Within r2SCAN+rVV10, the reaction phenol → C6H5O* + H* (by C-H scission, on the surface's metal atoms) on pristine (100) surface of TiN (1.16 nm² supercell) is found to have a Bader charge on the reacting Ti atom in the transition state of 1.83 e, a Bader charge on the reacting C atom in the transition state of -0.24 e and a Bader charge on the reacting H atom in the transition state of -0.27 e.